bare Mo(110) versus methylated amorphous SiO2 (a model of SiOCH), with 2.8 Si-CH3 and 1.4 OH per nm², initial uptake of bis(ethylcyclopentadienyl)ruthenium after the inhibitor (dimethylamino)trimethylsilane (100 Pa; a layer with a one-molecule gap in each cell wherever it stays, which leaves SiOCH with none), precursor at 10 Pa; transition-state theory on r²SCAN+rVV10 (no better than guessing on published processes) (remark: this method missed its lab check on sticking probabilities; first steps on ideal surfaces, not a film's selectivity; one patch of a glass that a learned potential made; the limits are for a further step that takes 1 s or no time; the slab may have a lower form; this approach missed its lab check on selectivity; uptake on Mo(110) may be too high; uptake on SiOCH may be too high); lower bound on log10 of the ratio of uptake rates, Mo(110) to SiOCH, at 150 °C 18.8; upper limit of log10(R_Mo(110)/R_SiOCH) for uptake at 150 °C 22.8